First-principles data

When the reaction O-H* + O-GeH3* → (O)2GeH2* + H2 (later ligand exchange; following O-H* + Ge2H6 → O-GeH3* + GeH4; the grafted Ge is bonded to one O of the surface; GeH3 = germyl) on OH-terminated amorphous SiO₂ (4.1 OH/nm²) (1.45 nm² cell) is calculated with rev-vdW-DF2//r2SCAN+rVV10 (remark: r2SCAN+rVV10 missed its lab check on barriers; may be largely strain; one patch of a glass that a learned potential made), the activation barrier is 1.93 eV and the reverse barrier (from the adsorbed products) is 1.59 eV.

When the reaction Si-O + NH3 → Si-NH2 + H-O of one molecule with one Si-O bond in a-CaMgSi₂O₆ (mean over 3 typical bonds) is calculated with PBE0-D3(BJ) on r2SCAN+rVV10 geometries (remark: barely checked against measurements; a learned potential made the glass; probably about 0.2 eV too low, to judge by coupled cluster on molecules; the search is unsure in glasses with a metal; includes the molecule's move from another atom, where it may react more easily), the activation barrier (from the molecule's lowest state beside the bond) is 1.02 eV.

When the reaction N-Zr(C5H5)(NMe2)2* + N2H4 → N-Zr(C5H5)(NMe2)(NHNH2)* + HNMe2 (co-reactant's ligand exchange; following N-H* + ZrCp(NMe2)3 → N-Zr(C5H5)(NMe2)2* + HNMe2; the grafted Zr is bonded to one NH of the surface) on NH₂/NH-terminated β-Si₃N₄(0001) (6.0 and 6.0 nm⁻², respectively) (1.50 nm² cell) is calculated with RPBE//r2SCAN+rVV10 (remark: r2SCAN+rVV10 missed its lab check on barriers), the activation barrier (from the adsorbed state) is 1.04 eV, the transition-state energy (relative to the separated reactants) is 1.10 eV, the reverse barrier (from the adsorbed products) is 0.49 eV and the overall barrier (largest rise from any state to a later one, desorption included) is 1.10 eV.

We ran HSE06-D3(BJ)//r2SCAN+rVV10 on the reaction CH3* → CH2* + H* (decomposition of an adsorbed fragment; the group's H moves to a surface Al atom that is two bonds from its site, and its C atom bonds to a surface As atom that is bonded to its site) at two bonded surface atoms (Al-CH3 and As-H) on AlAs(110), otherwise clean (1.36 nm² cell) (remark: r2SCAN+rVV10 missed its lab check on barriers) and found that its activation barrier is 3.19 eV and its reverse barrier is 1.91 eV.

We ran r2SCAN+rVV10 on the etch step Cl(g) → Cl (on its neighbour Si), with none of the surface's bonds parted (the first reaction of Cl• near the Ge-Si back bond of (*Si)2(*SiCl)GeCl) on Si₀.₅Ge₀.₅(100)-(2×1), with one Cl on each dimer atom (near the site: one Si atom starts bonded to Si at 2.35, Ge at 2.38, Ge at 2.40, Ge at 2.40 Å, 1.22 nm² cell) (remark: this method missed its lab check on barriers; another bond may react more easily; its electronic state is in doubt; one random arrangement of the alloy; semilocal DFT tends to lower or remove radicals' barriers; the etchant has already bound at the start; the saddle may be that of another motion) and found that its activation barrier (from the start of the path) is 0.00 eV.

When the reaction Ge2H6(g) → Ge2H5* + H* (dissociative adsorption) at the two atoms of the upper terrace's last dimer (bare Si and bare Si) on otherwise H-terminated Si(001)-(2×1) with rebonded SB steps (4.73 nm² cell) is calculated with r2SCAN+rVV10 (remark: this method missed its lab check on barriers), the activation barrier (from the adsorbed state) is 0.16 eV, the transition-state energy (relative to the separated reactants) is -0.22 eV, the reverse barrier is 2.35 eV and the overall barrier (largest rise from any state to a later one) is 0.16 eV.

We ran RPBE//r2SCAN+rVV10 on the reaction AsHC(CH3)3* → AsH* + H* + CH2C(CH3)2(g) (β-hydride elimination; the group's β H atom goes to a surface P atom that is bonded to its site) at two bonded surface atoms (In-AsHC(CH3)3 and P-H) on otherwise clean InP(110) (1.47 nm² cell) (remark: not checked against measurements; a lower path may exist) and found that its activation barrier is 2.33 eV and its reverse barrier (from the adsorbed products) is 0.80 eV.

When the reaction Si-O + H2 → Si-H + H-O of one molecule with one Si-O bond in a-Al₂SiO₅ (at the bond with the lowest transition state found) is calculated with PBE0-D3(BJ) on r2SCAN+rVV10 geometries (remark: barely checked against measurements; a learned potential made the glass; probably about 0.2 eV too low, to judge by coupled cluster on molecules; the search is unsure in glasses with a metal; the attacked bond doesn't fully break), the activation barrier (from the molecule's lowest state beside the bond) is 1.37 eV.

When the reaction WCl5 → WCl4* + Cl* (dissociative adsorption) on uncovered monoclinic HfO₂(1̄11) (1.31 nm² cell) is calculated with rev-vdW-DF2//r2SCAN+rVV10 (remark: r2SCAN+rVV10 missed its lab check on barriers), the activation barrier (from the adsorbed state) is 0.42 eV, the transition-state energy (relative to the separated reactants) is -2.74 eV and the reverse barrier is 0.53 eV.

When the reaction GeH4(g) + H* → GeH3* + H2(g) (exchange with a surface group; the molecule's Ge atom gives one of its own H atoms to the leaving group, and takes the surface's) at a surface Sn atom next to Ge on Ge(001)-(2×1):H (2.56 nm² cell) is calculated with r2SCAN+rVV10 (remark: not checked against measurements), the activation barrier (from the adsorbed state) is 2.07 eV, the transition-state energy (relative to the separated reactants) is 1.87 eV and the overall barrier (largest rise from any state to a later one, desorption included) is 2.07 eV.

We ran RPBE//r2SCAN+rVV10 on the etch step CHF3(g) → CHF2 (on 1 Ag) + F (on 3 Ag) (CHF3 breaking its C-F bond) on clean (111) surface of silver (1.15 nm² cell) (remark: not checked against measurements) and found that its activation barrier (from the adsorbed state) is 2.07 eV, its transition-state energy (relative to the separated reactants) is 2.23 eV, its reverse barrier is 0.56 eV and its overall barrier (largest rise from any state to a later one) is 2.23 eV.

When the reaction C2H5* + H* → C2H6(g) (recombinative desorption) at two neighbouring top atoms (In-C2H5 and In-H) on otherwise H-covered InN(0001) (H on three top atoms in four, 1.30 nm² cell) is calculated with rev-vdW-DF2//r2SCAN+rVV10 (remark: r2SCAN+rVV10 missed its lab check on barriers), the activation barrier is 1.58 eV.